Simulation summary

formula, symmetry, system, theory, remark, result
amorphous SiO₂ with 4.1 OH/nm², -, "band of the symmetric C-H stretch of CH3 bonded to C (one mode per cell) at the reacting site after the step O-H* + Si(nPr)Cl3 → O-Si(nPr)Cl2* + HCl, in-plane cell area of 1.5 nm²", PBEsol, "not checked against measurements; one small patch, and a learned potential made the glass; the product may have lower forms", infrared intensity per cell for polarization perpendicular to the surface 3.7 km/mol
gas-phase reaction Al(iPr-amd)(CH3)2 → Al(CH3)3 + CH3CH(CH3)NCNCH(CH3)CH3, -, "iPr-amd: N,N'-diisopropylacetamidinate", PBE0-D3(BJ), not checked against measurements, ΔH_rxn at 298 K 273.1 kJ/mol; reaction entropy ΔS at T = 298 K and p = 1 bar 209 J/(mol K)
"tricarbonyl(2,3-dimethylbutadiene)ruthenium adsorbed on bare TiN(100)", -, "intact molecule, surface coverage 0.86 nm^-2", r²SCAN+rVV10, -, shortest bond from adsorbate O to surface Ti 2.14 Å; shortest bond from adsorbate C to surface Ti 2.29 Å; largest change in C-O bond length on adsorption 0.072 Å; largest change in Ru-C bond length on adsorption 0.040 Å; maximum change in C–C bond length upon adsorption -0.011 Å
"w-AlN(0001) capacitor (Ir(111) electrodes, shorted, V = 0)", -, "thickness 8 cation planes, fcc-Ir strained in plane to the ferroelectric, atomically sharp interfaces, monodomain, plane index increasing along P", r²SCAN+rVV10, not checked against measurements, average cation Bader charge in cation layer 7 2.40 e; average cation Bader charge in cation layer 8 2.33 e
amorphous In-Zn oxide (In:Zn = 2:1), -, "In atom (neighbours O at 2.07, 2.13, 2.15, 2.23 and 2.24 Å; nearest metal Zn at 3.03 Å; 2.29 Å from the defect) at an O vacancy (charge +1; the missing O was bonded to 3 In; nearest metals In at 1.8 Å, In at 2.3 Å, In at 3.4 Å, In at 3.6 Å and In at 3.7 Å)", LAK on r²SCAN geometries, a learned potential made the glass; it may ionize in a larger cell; this form is never the stable one in HSE06, s-like net spin within the atom's PAW radius 0.022 electrons; p-projected spin density integrated over the atomic PAW sphere 0.026 electrons; spin-up minus spin-down d occupation in the atom's PAW sphere 0.011 electrons
gaseous tBuF, -, name: tert-butyl fluoride, ωB97X-D3(BJ), -, distance between bonded carbon and hydrogen atoms 1.100 Å; C–C bond length 1.524 Å; distance between bonded carbon and fluorine atoms 1.416 Å
adsorbate-free In₂O₃(111) (bixbyite), -, "ligand transfer O* + Hhfac → O-H* + hfac*, which hands hfac to a top In atom (originally bonded to 5 O), surface area of 1.78 nm² per cell", r²SCAN+rVV10, -, "d_O-In (new bond, product) 2.36 Å; d_H-O (new bond, product) 0.97 Å"
MoO₂N* dissociation to MoO₂* and N* on β-Mo₂N(001) (Mo/N termination), -, -, harmonic transition-state theory on optB88-vdW//rev-vdW-DF2, the same calculation in rev-vdW-DF2 missed its lab check on barriers, lg(k_fwd/s⁻¹) at 200 °C 4.4; lg(k_fwd/s⁻¹) at 300 °C 6.0; lg(k_fwd/s⁻¹) at 400 °C 7.0; log10 of the backward rate constant in site⁻¹ s⁻¹ at 300 °C and unit coverages 1.7
gas-phase reaction PH3 + NH3 → PH2(NH2) + H2, -, -, transition-state theory on ωB97M-V//PBE0-D3(BJ), not checked against measurements; the barrier from the reactants' complex may be much higher, "log10(k′/s⁻¹), with k′ the pseudo-first-order rate constant at 100 Pa co-reactant and 200 °C -25.7; log10(k′/s⁻¹), with k′ the pseudo-first-order rate constant at 100 Pa co-reactant and 300 °C -20.6; log10(k′/s⁻¹), with k′ the pseudo-first-order rate constant at 100 Pa co-reactant and 400 °C -17.0"
SiClF adspecies on the Si termination of Mo₃Si(110), -, -, optB88-vdW//rev-vdW-DF2, the same calculation in rev-vdW-DF2 missed its lab check, "formation energy referenced to gas-phase HF, SiH₄, HCl and H₂ -2.88 eV"
anatase (TiO₂), -, "vacancy on the O sublattice, charge +2, atom: O with 2 Ti at 1.80 Å, part of the defect", PBEsol ΔSCF on r²SCAN geometries, such values missed their lab check, O 1s core-level shift relative to the perfect crystal 0.30 eV
isolated neutral Te–Pb diatomic system, -, "lowest electronic state found, relative to the separated-atom limit", scalar-relativistic ωB97M-V, "not checked against measurements; lacks spin-orbit coupling, which matters here", potential energy of interaction with the atoms 2 Å apart 2.033 eV; potential energy of interaction with the atoms 2.2 Å apart -1.790 eV; potential energy of interaction with the atoms 2.4 Å apart -3.262 eV
reaction CuCl* + Zn* → ZnCl* + Cu* on Cu(111), -, -, r²SCAN+rVV10//rev-vdW-DF2, "the same calculation in rev-vdW-DF2 missed its lab check; the saddle is only one stage's, and another may be higher; a lower minimum lies just before the saddle; DFT didn't follow the whole path; the top lies below the separated reactants or products", activation barrier with respect to the separately adsorbed reactants -0.07 eV
InGaZnO4, P2/m, "Pt on Ga's site, with its cations ordered, in its lowest form at each charge", HSE06, the supercell may bias an open shell's anisotropy; not checked against measurements, "ΔE^f (q = 0, hydrostatic, ΔV/V_0 = -1.5%) 97 meV; ΔE^f (q = 0, hydrostatic, ΔV/V_0 = +1.5%) -97 meV; formation enthalpy change of the defect in charge state 0 with -2% equibiaxial strain in the (001) plane 221 meV; formation enthalpy change of the defect in charge state 0 with +2% equibiaxial strain in the (001) plane -181 meV; ΔE^f (q = 0, σ ∥ [100], ε = -1%) -32 meV; ΔE^f (q = 0, σ ∥ [100], ε = +1%) 32 meV"
RuAl, #221, "substrate-free layer, 1.81 nm thick, parallel to the (111) plane, 21 atomic planes thick, aluminum outermost on each side", r2SCAN, -, relaxed interlayer distance between layers 1 and 2 from the top 0.651 Å; relaxed interlayer distance between layers 2 and 3 from the top 0.929 Å; relaxed interlayer distance between layers 3 and 4 from the top 0.866 Å
Nb₅Si₃, #140, crystal structure from r2SCAN, LAK + Boltzmann transport with a constant mean free path, the same calculation in r2SCAN missed its lab check, "apparent carrier density 1/(e·abs(⟨R_H⟩)) at 295 K 1.22 ×10²² cm⁻³; μ_Hall/ℓ (T = 295 K, MFP ℓ in nm) 2.88 cm²/Vs"
Si–O bond cleavage in the low-k organosilicate cluster model Si(OSiH₃)₂(CH₃)–OSiH₃ by HF with HCl in aqueous solution, -, "3 more waters included explicitly, 1 mol dm⁻³ etchant with its components already associated, proceeds associatively", ωB97M-V/SMD//B3LYP-D4, this method missed its lab check, electronic energy of the entrance-channel complex relative to the separated-reactant asymptote -36.1 kJ/mol; electronic energy of the first transition state (Si–F bond formation with 3 hydrogen transfers) with respect to the isolated reactants 5.1 kJ/mol; ΔE_elec of the first intermediate (adduct) vs. separated reactants -22.9 kJ/mol; ΔE_elec of INT2 (adduct) vs. separated reactants -23.1 kJ/mol; second-step (Si–O bond scission) transition-state electronic energy relative to the reactants at infinite separation -21.9 kJ/mol; relative electronic energy of the product complex (separated reactants set to zero) -55.1 kJ/mol
InSb, F-43m, "Sn on Sb's site at the intrinsic stacking fault on (111), charge -1", r²SCAN (VASP), -, "net atomic charge of Sn from Bader analysis, site nearest the fault plane -0.2 e; minimum Sn–In separation for the site nearest the fault plane 2.779 Å; off-site shift Δr(Sn) at the site closest to the fault 0.00 Å; Bader charge on Sn in the bulk-like region far from the fault -0.2 e; shortest nearest-neighbour distance d(Sn–In) at a site remote from the fault 2.775 Å; off-site shift Δr(Sn) at a site remote from the fault 0.00 Å"
reaction Ir(Me-amd)* → Ir* + Me-amd* on Al/Ir-terminated IrAl(110), -, "Me-amd: N,N'-dimethylacetamidinate", harmonic transition-state theory on RPBE//rev-vdW-DF2, -, lg(k_fwd/s⁻¹) at 200 °C -0.3; lg(k_fwd/s⁻¹) at 300 °C 1.7; lg(k_fwd/s⁻¹) at 400 °C 3.0; log10 of the backward rate constant in site⁻¹ s⁻¹ at 300 °C and unit coverages 8.8
4H-SiC, #186, "Zn incorporated on the Si sublattice, 4H polytype, charge -1, spin 1/2, on the hexagonal site of Si, about Cs symmetry, nucleus: Si with 4 C at 1.86 to 1.90 Å, 1.86 Å from the atom with the most spin, mean of 2 alike", HSE06, -, spin density integrated over the atom's Voronoi cell 0.005 electrons; spin-up minus spin-down s occupation in the atom's PAW sphere -0.003 electrons; p-projected spin magnetization within the atom's PAW sphere -0.005 electrons; atomic d spin population ρ_d (PAW sphere) 0.009 electrons
Ge dangling bond (backed by three Ge) with added F near the interface of nitrided GeO2 on Ge(001), -, "located in Ge, interface 1 at a distance of 0.9 Å", HISS, "one site in one model; the site was built around H, so may be tight; a lower structure may be missing; not checked against measurements", "fluorine binding energy (positive when bound, relative to the free atom) for a charge-conserving reaction at q = 0 4.34 eV; dissociation energy to release a free F atom with the Fermi level at the VBM of Ge (positive if bound) 4.34 eV; E_bind (isolated F atom reference, E_F = E_V + E_g/2 of Ge, > 0 if bound) 4.14 eV; dissociation energy to release a free F atom with the Fermi level at the CBM of Ge (positive if bound) 3.68 eV"
Ru(0001) (clean surface), -, "pentakis(dimethylamido)tantalum adsorbed on a full inhibitor layer of (dimethylamino)trimethylsilane (bound by SiMe3(NMe2) → SiC5H14N* + ½ H2; 1.9 per nm²), less one molecule per cell,, A = 1.57 nm² per cell", rev-vdW-DF2//r²SCAN+rVV10, not checked against measurements, molecular ΔE_ads (negative for binding) -1.17 eV
a-Al₂O₃/a-InGa₃Zn₂O₈ stack, -, mean line of the regular In atoms inside the amorphous InGa3Zn2O8 in a stack, PBEsol on HSE06 geometries, one small model of the interface, 1σ site-to-site variation in initial-state ΔBE(In 3d) 0.20 eV
amorphous In-Ga-Zn oxide (In:Ga:Zn = 1:3:2), -, "O atom (neighbours Ga at 1.84 Å (which has 4 O), Zn at 1.88 Å (4 O), Ga at 1.91 Å (5 O); 3.22 Å from the defect) at interstitial H (charge -1; as H on metal; nearest metals Zn at 1.9 Å, In at 1.9 Å, Ga at 2.6 Å, In at 2.8 Å and Zn at 2.8 Å)", r²SCAN ΔSCF, "not checked against measurements; a learned potential made the glass; usually not the lowest form at this charge; includes a lasting rearrangement of the glass; without the cell's charged background, about 0.2 eV higher per unit of positive charge", "O 1s chemical shift in binding energy, referenced to the average of all O sites in the defect-free film 0.26 eV"